{"compound": "Na₃H₂F", "space_group": "P-3m1", "method": "r²SCAN+D3(BJ)+SOC", "enthalpy of formation [eV atom⁻¹]": -1.21}
{"compound": "LiInS₂", "space_group": "P-4m2", "method": "TM", "enthalpy of formation [eV atom⁻¹]": -1.00}
{"compound": "Cu₃Al₃SiSe₈", "space_group": "P-4", "method": "r2SCAN", "enthalpy of formation [eV atom⁻¹]": -0.70}
{"compound": "CaMg₃H₄N₄", "space_group": "P2", "method": "r²SCAN+rVV10", "enthalpy of formation [eV atom⁻¹]": -0.74}
{"compound": "YSc₃InN₅", "space_group": "Imm2", "method": "PBEsol", "enthalpy of formation [eV atom⁻¹]": -1.53}
{"compound": "BiSbSiO5", "space_group": "Cm", "method": "PBEsol", "enthalpy of formation [eV atom⁻¹]": -1.88}
{"compound": "Cs₂OsO₂F₄", "space_group": "C2/m", "method": "SevenNet-l3i5 (machine-learned potential)", "enthalpy of formation [eV atom⁻¹]": -2.07}
{"compound": "Ta₂TiW₃", "space_group": "Cmmm", "method": "r2SCAN", "enthalpy of formation [eV atom⁻¹]": -0.03}
{"compound": "Sr₂N₂Cl", "space_group": "C2/c", "method": "PBEsol", "enthalpy of formation [eV atom⁻¹]": -1.29}
{"compound": "SrBi₂HfO₆", "space_group": "R3", "method": "HSE06", "enthalpy of formation [eV atom⁻¹]": -2.19}
{"compound": "PbGe2S2Se", "space_group": "Cmc21", "method": "rSCAN", "remark": "doubtful: it includes the strain energy of another functional's geometry", "enthalpy of formation [eV atom⁻¹]": -0.34}
{"compound": "LiCd₂AlS₄", "space_group": "I-42m", "method": "r2SCAN", "enthalpy of formation [eV atom⁻¹]": -1.16}